HSE06 on r2SCAN geometries run on amorphous indium-gallium oxide (1:2 In:Ga), Ga atom (bonded to 4 O; 2.93 Å from the defect) at an O vacancy holding one H (charge +1; as H on metal; the missing O was bonded to 3 Ga; nearest metals Ga at 1.9 Å, Ga at 2.3 Å, Ga at 2.7 Å, Ga at 2.9 Å and Ga at 2.9 Å) (remark: such values missed their lab check; a learned potential made the glass) finished: gallium-71 quadrupolar coupling C_Q = 23.6 MHz
LAK on r2SCAN geometries run on amorphous-phase Ga2O3, Ga atom (bonded to 4 O at 1.78 to 1.86 Å), melt-quench model no. 5, without defects (remark: such values missed their lab check; a learned potential made the glass) finished: gallium-71 quadrupolar coupling C_Q = -13.7 MHz
HSE06 on r2SCAN geometries run on amorphous indium-gallium oxide (1:5 In:Ga), Ga atom (bonded to 4 O; 3.41 Å from the defect) (the lower in coupling of 2 such) at an O vacancy with two H 4.0 and 5.8 Å away (charge +2; as one H on metal and a hydroxyl; the missing O was bonded to 3 Ga; the metals nearest to the vacant site are Ga at 2.1 Å, Ga at 2.2 Å, Ga at 2.6 Å, Ga at 2.8 Å and Ga at 3.0 Å) (remark: such values missed their lab check; a learned potential made the glass; includes a lasting rearrangement of the glass) finished: gallium-71 quadrupolar coupling C_Q = -24.5 MHz
r2SCAN with semicore states run on a-InGaZnO (In:Ga:Zn = 3:2:1), Ga atom (bonded to 4 O at 1.80 to 1.88 Å), melt-quench model no. 6, without defects (remark: such values missed their lab check; a learned potential made the glass) finished: gallium-71 quadrupolar coupling C_Q = -20.5 MHz
LAK on r2SCAN geometries run on amorphous gallium-zinc oxide (5:1 Ga:Zn), Ga atom (bonded to 4 O; to 5 O without the defect; 3.94 Å from the defect) at interstitial H (charge -1; as a hydroxyl; nearest metals Ga at 2.4 Å, Ga at 2.5 Å, Ga at 2.9 Å, Ga at 3.0 Å and Ga at 3.2 Å) (remark: such values missed their lab check; a learned potential made the glass; metals trap two of the electrons; includes a lasting rearrangement of the glass) finished: gallium-71 quadrupolar coupling C_Q = 22.9 MHz
HSE06 on r2SCAN geometries run on amorphous gallium-zinc oxide (2:1 Ga:Zn), Ga atom (bonded to 4 O; 3.62 Å from the defect) at an O vacancy (charge 0; the missing O was bonded to 2 Ga and 1 Zn; nearest metals Ga at 1.5 Å, Ga at 1.7 Å, Zn at 2.6 Å, Zn at 3.2 Å and Ga at 3.6 Å) (remark: such values missed their lab check; a learned potential made the glass) finished: gallium-71 quadrupolar coupling C_Q = -7.0 MHz
HSE06 on r2SCAN geometries run on a-InGaZnO (In:Ga:Zn = 1:4:1), Ga atom (bonded to 5 O; 3.61 Å from the defect) at an O vacancy with one H 2.6 Å away (charge -1; as H on metal; the missing O was bonded to 1 In and 2 Ga; the metals nearest to the vacant site are Ga at 1.4 Å, In at 1.9 Å, Ga at 2.1 Å, Zn at 3.1 Å and Ga at 3.4 Å) (remark: such values missed their lab check; a learned potential made the glass; metals trap two of the electrons, and in HSE06 such forms are almost never as stable as charge +1) finished: gallium-71 quadrupolar coupling C_Q = 26.1 MHz
LAK on r2SCAN geometries run on a-InGaZnO (In:Ga:Zn = 1:2:1), Ga atom (neighbours O at 1.83, 1.90 and 1.93 Å; H at 1.54 Å; nearest metal Zn at 2.82 Å; 1.54 Å from the defect) at an O vacancy holding one H (charge +1; as H on metal; the missing O was bonded to 1 In and 2 Ga; nearest metals Ga at 1.7 Å, In at 2.7 Å, Ga at 2.9 Å, Ga at 3.0 Å and Zn at 3.1 Å) (remark: such values missed their lab check; a learned potential made the glass) finished: gallium-71 quadrupolar coupling C_Q = -32.4 MHz, quadrupolar asymmetry = 0.60
LAK on r2SCAN geometries run on a-InGaZnO (In:Ga:Zn = 3:1:2), Ga atom (bonded to 4 O; 3.75 Å from the defect) at two interstitial H from a split H2 (charge 0; as one H on metal and a hydroxyl; the metals nearest to either H are Zn at 1.6 Å, Zn at 1.9 Å, Ga at 2.3 Å, Zn at 2.5 Å and In at 2.7 Å) (remark: such values missed their lab check; a learned potential made the glass; includes a lasting rearrangement of the glass) finished: gallium-71 quadrupolar coupling C_Q = 11.4 MHz
LAK on r2SCAN geometries run on amorphous In-Ga-Zn oxide (In:Ga:Zn = 1:3:2), Ga atom (bonded to 4 O at 1.83 to 1.88 Å), defect-free, quenched sample 6 (remark: such values missed their lab check; a learned potential made the glass) finished: gallium-71 quadrupolar coupling C_Q = -17.8 MHz
r²SCAN run on amorphous InGaZnO4 generated with a cooling rate of 3 K/ps, Ga atom (bonded to 5 O; 3.66 Å from the defect) at an O vacancy holding one H (charge -1; as H on metal; the missing O was bonded to 2 Ga and 2 Zn; nearest metals Ga at 1.6 Å, Zn at 1.7 Å, Zn at 2.0 Å, Ga at 2.5 Å and Zn at 3.4 Å) (remark: such values missed their lab check; a learned potential made the glass; it may ionize in a larger cell; metals trap two of the electrons, and in HSE06 such forms are almost never as stable as charge +1) finished: gallium-71 quadrupolar coupling C_Q = 5.9 MHz, quadrupolar asymmetry = 0.66
LAK on r2SCAN geometries run on amorphous In-Ga oxide (In:Ga = 2:1), Ga atom (bonded to 5 O at 1.85 to 2.00 Å), defect-free, quenched sample 3 (remark: such values missed their lab check; a learned potential made the glass) finished: gallium-71 quadrupolar coupling C_Q = -16.5 MHz
LAK on r2SCAN geometries run on amorphous gallium-zinc oxide (1:2 Ga:Zn), Ga atom (bonded to 5 O; 3.69 Å from the defect) at interstitial H (charge -1; as H on metal; nearest metals Zn at 1.7 Å, Zn at 1.7 Å, Zn at 2.6 Å, Ga at 2.7 Å and Zn at 2.7 Å) (remark: such values missed their lab check; a learned potential made the glass; usually not the lowest form at this charge) finished: gallium-71 quadrupolar coupling C_Q = -23.5 MHz
HSE06 on r2SCAN geometries run on a-InGaZnO (In:Ga:Zn = 1:1:4), Ga atom (bonded to 4 O; 3.13 Å from the defect) at interstitial H (charge -1; as H on metal; nearest metals Zn at 1.6 Å, Zn at 1.7 Å, Ga at 3.0 Å, Ga at 3.1 Å and Zn at 3.6 Å) (remark: such values missed their lab check; a learned potential made the glass; usually not the lowest form at this charge) finished: gallium-71 quadrupolar coupling C_Q = 16.3 MHz
r²SCAN run on amorphous In-Ga-Zn oxide (In:Ga:Zn = 2:3:1), Ga atom (bonded to 4 O; to 5 O without the defect; 2.58 Å from the defect) at an O vacancy with one H 2.0 Å away (charge -1; as H on metal; the missing O was bonded to 1 In and 2 Ga; the metals nearest to the vacant site are In at 1.5 Å, Ga at 2.0 Å, Ga at 2.6 Å, Zn at 3.3 Å and Ga at 3.4 Å) (remark: such values missed their lab check; a learned potential made the glass; it may ionize in a larger cell; metals trap two of the electrons, and in HSE06 such forms are almost never as stable as charge +1) finished: gallium-71 quadrupolar coupling C_Q = 16.1 MHz, quadrupolar asymmetry = 0.55